Simulation summary

gaseous Ir(CNMe) (name: (methyl isocyanide)iridium) was studied in ωB97M-V without VV10//ωB97X-D3(BJ) (remark: not checked against measurements), where its static electronic polarizability (α_xx + α_yy + α_zz)/3 equals 12.7 Å^3. HfCl4 adsorbed on a full inhibitor layer of ethanethiol (bound by EtSH + OH* → C2H5S* + H2O; 3.3 per nm²), less one molecule per cell, on amorphous HfO2 with 6.7 OH per nm² (1.19 nm² cell) was studied in HSE06-D3(BJ)//r²SCAN+rVV10 (remark: not checked against measurements; includes a rearrangement of the surface; one patch of a glass that a learned potential made), where its molecular ΔE_ads (negative for binding) equals -2.37 eV. Within HSE06 ΔSCF on r²SCAN+rVV10 geometries, an In atom (bonded to 2 C and N, and to O of the surface) of intact adsorbed (3-dimethylaminopropyl)dimethylindium on bare non-crystalline InGaZnO4 (adsorbate coverage of 0.86 per nm²) (remark: not checked against measurements; one small patch, and a learned potential made the glass; partly dissociated, with a bond stretched by over 18%; at best metastable, as a reacted form is lower) is found to have a core-level In 3d5/2 binding-energy shift (relative to In bonded to 3 C and N in gaseous InMe2(dmp)) of 1.72 eV. the F_O defect in a-In-Ga-Zn-O with a cation ratio of In:Ga:Zn = 3:1:1 (O site, original bond lengths 1.83 Å (Ga), 2.07 Å (In), 2.20 Å (In)) was studied in HSE06 (remark: a learned potential made the glass; not checked against measurements; one site in one model; includes a lasting rearrangement of the glass), where its transition level (+/-) below E_c equals -1.27 eV. oxygen vacancy in amorphous indium–gallium–zinc oxide (In:Ga:Zn atomic ratio 1:3:6) was studied in HSE06 (relaxed in HSE06) (remark: a learned potential made the glass; not checked against measurements; the RPA puts such levels lower in energy), where its std. dev. over samples of the +2/0 transition energy level, most stable site for each charge equals 0.12 eV. orthorhombic Pca2_1 HfO2:Sc (6.25% of cation sites) with compensating vacancies on 1.56% and additional uncompensated vacancies on 3.12% of the O sites (stress-free, Hf30Sc2O61 SQS supercell, one configuration) was studied in HSE06 on r²SCAN+rVV10 geometries (remark: not checked against measurements), where its calculated VBM–CBM gap (counting any defect levels) equals 2.13 eV. Within scalar-relativistic PBE0, an isolated pair of neutral I and Hg atoms (lowest electronic state found, relative to the separate atoms) (remark: not checked against measurements) is found to have an interatomic potential energy U(r) at r = 0.9 Å of 571.0 eV, an interatomic potential energy U(r) at r = 1 Å of 362.3 eV, an interatomic potential energy U(r) at r = 1.1 Å of 231.4 eV, an interatomic potential energy U(r) at r = 1.2 Å of 149.2 eV, an interatomic potential energy U(r) at r = 1.3 Å of 97.15 eV and an interatomic potential energy U(r) at r = 1.4 Å of 63.81 eV. Within HSE06 on r²SCAN geometries, an In atom (bonded to 5 O; 2.57 Å from the defect) at an O vacancy (charge 0; the missing O was bonded to 3 In; nearest metals In at 1.7 Å, In at 1.9 Å, In at 2.6 Å, Ga at 3.4 Å and Ga at 3.5 Å) in amorphous InGaO_x (In/Ga = 1/1) (remark: such values missed their lab check, which had only other elements; a learned potential made the glass) is found to have a quadrupole coupling constant C_Q of ¹¹⁵In of 261 MHz. Within HSE06 on r²SCAN+rVV10 geometries, Ga/Nb co-substituted Pca2₁ HfO2 (Ga on 12.5% of cation sites, Nb on 12.5% of cation sites) (zero stress, single Hf24Ga4Nb4O64 SQS cell, homogeneous polarization switching with polar and spacer layers interchanged) (remark: not checked against measurements; may be too low, as this method's own top may lie elsewhere) is found to have a polarization reversal barrier of 0.3 meV per formula unit. Within HSE06-D3(BJ)//r²SCAN+rVV10 with a CCSD(T) cluster correction, the etch step (*O)3SiH + HCl(g) → (*O)2SiHCl + *OH (HCl breaking the Si-O back bond) on hydroxylated (101) face of α-cristobalite (SiO2) bearing 4.9 Q³ silanols per nm² (in-plane cell area of 1.63 nm²) (remark: r2SCAN+rVV10 missed its lab check on barriers) is found to have a forward barrier from the adsorbed state of 1.67 eV, a ΔE_TS vs. isolated reactants of 1.19 eV and a backward activation energy E_a,b of 0.46 eV. the gas-phase ion-pair formation e⁻ + SiEtCl3 → SiCl3⁻ + C2H5⁺ + e⁻ was studied in B2GP-PLYP-D3(BJ)//ωB97X-D3(BJ) (remark: not checked against measurements), where its thermochemical threshold E_th(0 K) equals 9.05 eV. Sn on Si's site next to a vacancy of Si in diamond cubic Si (Fd-3m) (in its lowest form at each charge) was studied in r2SCAN, where its lowest principal value of the elastic dipole tensor for q = +1, E_F = E_VBM (positive = expansive) equals -15.3 eV, its intermediate principal component of the defect elastic dipole in charge state +1, Fermi energy at the valence-band maximum, positive for a defect that expands the host equals -3.7 eV and its most positive principal value of the elastic dipole tensor for charge state +1, Fermi level pinned at the VBM (positive for an expansive defect) equals 1.7 eV.